{"formula": "a single Fe adatom on Rh(100)", "xc": "transition-state theory on PBEsol with r2SCAN+rVV10's prefactor", "remark": "the same calculation in r2SCAN+rVV10 missed its lab check on barriers; the prefactor is assumed, and may be tenfold off", "rate per path of exchange with a surface atom (25 °C) [s⁻¹]": 3.5e-11, "rate per path of exchange with a surface atom (100 °C) [s⁻¹]": 1.5e-06, "rate per path of exchange with a surface atom (250 °C) [s⁻¹]": 0.28, "rate per path of exchange with a surface atom (400 °C) [s⁻¹]": 240}
{"formula": "single Co adatom on Al(111) with Mn in a quarter of its top layer", "xc": "transition-state theory on RPBE", "remark": "not checked against measurements; a lower route may have been missed; a lower site may have been missed; the adatom is metastable, as it's lower once it enters or rearranges the surface; the adatom is partly embedded, or the surface buckles under it; functionals disagree on its spin; the added element's arrangement is assumed; the prefactor is assumed, and may be tenfold off; only a scale, as the barrier is under 3 kT", "rate per path of exchange with a surface atom (400 °C) [s⁻¹]": 8.3e+11}
{"formula": "a single Mn adatom on Ir(110)", "xc": "transition-state theory on RPBE with PBEsol's prefactor", "remark": "the same calculation in r2SCAN+rVV10 missed its lab check on barriers; the prefactor is assumed, and may be tenfold off", "rate per path of exchange with a surface atom (25 °C) [s⁻¹]": 6.5e-06, "rate per path of exchange with a surface atom (100 °C) [s⁻¹]": 0.023, "rate per path of exchange with a surface atom (250 °C) [s⁻¹]": 240, "rate per path of exchange with a surface atom (400 °C) [s⁻¹]": 42000}